H$_2$* dissociation to 2 H* on Mo$_3$Si(110) (Si-terminated, 8.9 Si/nm² precoverage), slab area 1.35 × 10⁻¹⁴ cm² per cell by harmonic transition-state theory on rev-vdW-DF2 (remark: this method missed its lab check on clean surfaces' barriers; DFT didn't follow the whole path) -> log10 k$_{fwd}$ (s⁻¹) at 200 °C 7.0, log10 k$_{fwd}$ (s⁻¹) at 300 °C 7.8, log10 k$_{fwd}$ (s⁻¹) at 400 °C 8.3, base-10 logarithm of the per-site reverse rate constant in s⁻¹ at 300 °C and unit coverages 4.6, reactive sticking coefficient at 300 °C (log10) -3.9
Ir(acac)3(ads) → Ir(CH$_3$C(O)CC(CH$_3$)O)(acac)2(ads) + H(ads) on CH$_3$-precovered Ir(111) (3.7 CH$_3$/nm²), 1.61 nm² cell, acac: acetylacetonate by harmonic transition-state theory on optB88-vdW//rev-vdW-DF2 (remark: the same calculation in rev-vdW-DF2 missed its lab check on clean surfaces' barriers; may be too fast, as any rise to the separated fragments isn't counted) -> log10 k$_{fwd}$ (s⁻¹) at 200 °C 9.3, log10 k$_{fwd}$ (s⁻¹) at 300 °C 10.0, log10 k$_{fwd}$ (s⁻¹) at 400 °C 10.6
the reaction CHCCH(O)CHCCH* + O* → CHCCHCH(O)CC* + OH* on Rh(100) by harmonic transition-state theory on r2SCAN+rVV10//rev-vdW-DF2 (remark: the same calculation in rev-vdW-DF2 missed its lab check on barriers) -> log₁₀(k$_1$/s⁻¹), forward step, per site with θ = 1 for each adsorbed reactant, T = 200 °C -3.3, log₁₀(k$_1$/s⁻¹), forward step, per site with θ = 1 for each adsorbed reactant, T = 300 °C -0.6, log₁₀(k$_1$/s⁻¹), forward step, per site with θ = 1 for each adsorbed reactant, T = 400 °C 1.4, base-10 logarithm of the per-site reverse rate constant in s⁻¹ at 300 °C and unit coverages 0.9
BHN(C(CH$_3$)(NCH$_3$))(CH$_3$)* + H* formation from BH$_2$N(C(CH$_3$)(NCH$_3$))(CH$_3$)* on a (0001)-oriented Ru surface by harmonic transition-state theory on rev-vdW-DF2 (remark: this method missed its lab check on barriers; a lower, chelated state may have been missed) -> log10 k$_{fwd}$ (s⁻¹) at 200 °C 12.3, log10 k$_{fwd}$ (s⁻¹) at 300 °C 12.5, log10 k$_{fwd}$ (s⁻¹) at 400 °C 12.7
AlH(CH$_3$)$_2$(a) → Al(CH$_3$)$_2$(a) + H(a) on Al-terminated Al$_3$Ta(110) predosed to a coverage of 17.9 Ta atoms/nm², slab area 1.4 × 10⁻¹⁴ cm² per cell by harmonic transition-state theory on rev-vdW-DF2 (remark: this method missed its lab check on clean surfaces' barriers; it may split as it lands) -> log10 k$_{fwd}$ (s⁻¹) at 200 °C 11.3, log10 k$_{fwd}$ (s⁻¹) at 300 °C 11.7, log10 k$_{fwd}$ (s⁻¹) at 400 °C 12.0
elementary reaction cyclo[CH(SiH)CHCHCHCH]_ads → cyclo[CH(Si)CHCHCHCH]_ads + H_ads over Mo/Si-terminated tetragonal-phase MoSi$_2$(110) by harmonic transition-state theory on rev-vdW-DF2 (remark: this method missed its lab check on barriers) -> log10 k$_{fwd}$ (s⁻¹) at 200 °C 7.9, log10 k$_{fwd}$ (s⁻¹) at 300 °C 9.0, log10 k$_{fwd}$ (s⁻¹) at 400 °C 9.8, base-10 logarithm of the per-site reverse rate constant in s⁻¹ at 300 °C and unit coverages 10.5
reaction Mo(CH2CHCH2)(Cp)* → Mo(Cp)* + CH2CHCH2* on Mo(111) by harmonic transition-state theory on rev-vdW-DF2 (remark: this method missed its lab check on barriers; an adsorbate's ring lies on the surface, and has nearly left its metal; the barrier may be too low, as DFT didn't follow the whole path) -> log10 k$_{fwd}$ (s⁻¹) at 200 °C 10.5, log10 k$_{fwd}$ (s⁻¹) at 300 °C 11.0, log10 k$_{fwd}$ (s⁻¹) at 400 °C 11.3
reaction Hf(NH2)CpCl2* → Hf(NH2)Cl2* + (Cp)* on Hf/N-terminated HfN(100) by harmonic transition-state theory on rev-vdW-DF2 (remark: this method missed its lab check on barriers; close to its periodic image, so may depend on the cell's size) -> log10 k$_{fwd}$ (s⁻¹) at 200 °C 5.5, log10 k$_{fwd}$ (s⁻¹) at 300 °C 7.0, log10 k$_{fwd}$ (s⁻¹) at 400 °C 8.1, base-10 logarithm of the per-site reverse rate constant in s⁻¹ at 300 °C and unit coverages 10.1